{"formula": "Mg2CuO3", "sg": "Immm", "xc": "r2SCAN+U, by a search for non-collinear orders", "net magnetic moment (non-collinear calculation) [μB per formula unit]": 0.00}
{"formula": "Ag4BaO3", "sg": "R-3m", "xc": "r2SCAN", "calculated density [g/cm³]": 7.97, "energy above the convex hull of competing phases [meV per atom]": 205, "atomization energy per atom [eV atom⁻¹]": 3.43, "density of states at the Fermi energy [per eV per atom]": 0.31}
{"formula": "Tc2CrO2F7", "sg": "C2/c", "case": "(100) face", "xc": "r2SCAN+U", "surface energy per unit area [J m⁻²]": 0.85}
{"formula": "AlHfCo2", "sg": "Fm-3m", "case": "(210) face", "xc": "r2SCAN", "work function [eV]": 3.97}
{"formula": "V3CrRu6Zn2", "sg": "P-3m1", "case": "double counting: fixed, bands: pbesol, kelvin: 600", "xc": "PBEsol+DMFT at 600 K with a fixed double counting", "magnetic-ion contribution to the states at the poorer edge of the DMFT gap (0 if there is no gap or a wide band sets it) [%]": 0.00}
{"formula": "AlMg2Cu3O8", "sg": "P4332", "xc": "r2SCAN+U", "energy above the convex hull of competing phases [meV per atom]": 53}
{"formula": "ZrGe7", "sg": "Cmcm", "xc": "r2SCAN", "formation enthalpy [eV atom⁻¹]": -0.15}
{"formula": "Co6LaCa5N6", "sg": "P-4m2", "xc": "r2SCAN", "calculated density [g/cm³]": 4.74, "energy above the convex hull of competing phases [meV per atom]": 35, "atomization energy per atom [eV atom⁻¹]": 4.70, "density of states at the Fermi energy [per eV per atom]": 0.19}
{"formula": "In4WO5", "sg": "P21", "xc": "r2SCAN", "calculated density [g/cm³]": 7.15, "energy above the convex hull of competing phases [meV per atom]": 69, "atomization energy per atom [eV atom⁻¹]": 4.67, "density of states at the Fermi energy [per eV per atom]": 0.07}
{"formula": "Mn2Zn11Ba2As2Te6Se6", "sg": "P2221", "xc": "HSE06", "calculated min. direct gap [eV]": 1.40, "calculated band gap with SOC [eV]": 1.32}
{"formula": "TeSeO", "sg": "P21", "xc": "r2SCAN+rVV10", "average volume per atom [Å³/atom]": 24.9}
{"formula": "SnCr6Ti6Ge5", "sg": "P21/m", "xc": "r2SCAN", "magnetization M [μ_B/atom]": 0.00}
{"formula": "Cd2Cu2O5", "sg": "P2/c", "xc": "r2SCAN", "magnetization M [μ_B/atom]": 0.00}
{"formula": "ZrNiF7", "sg": "P21", "xc": "r2SCAN+U+rVV10", "remark": "the magnetic order is undecided", "largest atomic magnetic moment [Bohr magnetons]": 1.75, "magnetization [T]": 0.00, "ferromagnetic stabilization energy relative to the lowest competing magnetic order [meV per magnetic atom]": -1}
{"formula": "Y7B3", "sg": "Pmmm", "xc": "r2SCAN", "calculated density [g/cm³]": 4.56, "energy above the convex hull of competing phases [meV per atom]": 58, "atomization energy per atom [eV atom⁻¹]": 4.97, "density of states at the Fermi energy [per eV per atom]": 0.78}
{"formula": "Nb5Ba2O9", "sg": "P4/mmm", "xc": "r2SCAN", "calculated density [g/cm³]": 6.86, "energy above the convex hull of competing phases [meV per atom]": -11, "atomization energy per atom [eV atom⁻¹]": 6.68, "density of states at the Fermi energy [per eV per atom]": 0.14}
{"formula": "Ti6GaGe", "sg": "Fm-3m", "xc": "r2SCAN", "remark": "the magnetic order is undecided", "largest atomic magnetic moment [Bohr magnetons]": 0.35, "magnetization [T]": 0.00, "spin polarization ratio at the Fermi energy (absolute value) [%]": 0.00, "ferromagnetic stabilization energy relative to the lowest competing magnetic order [meV per magnetic atom]": -2}
{"formula": "NaTa2Se", "sg": "P4/nmm", "case": "no spin", "xc": "r2SCAN", "shear elastic modulus [GPa]": 24.4, "E-modulus [GPa]": 64}
{"formula": "V3C2", "sg": "C2/m", "xc": "r2SCAN", "calculated density [g/cm³]": 5.70, "atomization energy per atom [eV atom⁻¹]": 6.43, "density of states at the Fermi energy [per eV per atom]": 0.539}
{"formula": "MnTiSi", "sg": "Pnma", "xc": "r2SCAN", "formation enthalpy [eV atom⁻¹]": -0.65}
{"formula": "Ti3B", "sg": "Pmn21", "xc": "r2SCAN", "average volume per atom [Å³/atom]": 14.0}
{"formula": "MgMnTa2Se6", "sg": "Imm2", "xc": "r2SCAN+rVV10", "average volume per atom [Å³/atom]": 21.7}
{"formula": "Cu11O16As2", "sg": "P-1", "xc": "r2SCAN", "formation enthalpy [eV atom⁻¹]": -0.87}
{"formula": "Ti2HfMgC2", "sg": "P63/mmc", "xc": "r2SCAN", "average volume per atom [Å³/atom]": 14.7}
{"formula": "NiTaB", "sg": "Pnma", "xc": "r2SCAN", "bulk elastic modulus [GPa]": 291}
{"formula": "TiNi2O4", "sg": "Fd-3m", "xc": "r2SCAN+U", "average volume per atom [Å³/atom]": 10.4}
{"formula": "MnScB3C", "sg": "Pbam", "xc": "r2SCAN", "bulk elastic modulus [GPa]": 231}
{"formula": "1T-VS2", "case": "double counting: fixed, bands: r2scan, kelvin: 600", "xc": "r2SCAN+DMFT at 600 K with a fixed double counting", "magnetic-ion contribution to the states at the poorer edge of the DMFT gap (0 if there is no gap or a wide band sets it) [%]": 0.00}
{"formula": "RbSc3In3NO2F20", "sg": "P-1", "xc": "r2SCAN", "bulk elastic modulus [GPa]": 19}
{"formula": "SnOS", "sg": "I4/m", "xc": "r2SCAN+rVV10", "calculated density [g/cm³]": 5.29, "energy above the convex hull of competing phases [meV per atom]": 82, "atomization energy per atom [eV atom⁻¹]": 4.29, "measured": "SnOS (phase not stated): density = 5.31 g/cm³ (experimental, not X-ray)"}
{"formula": "IrTh3H4O4", "sg": "P4/mbm", "xc": "r2SCAN+rVV10", "magnetization M [μ_B/atom]": 0.00}
{"formula": "Cu2LiAsO4", "sg": "I-42m", "xc": "r2SCAN+U+rVV10", "shear elastic modulus [GPa]": 22.8, "E-modulus [GPa]": 63.5}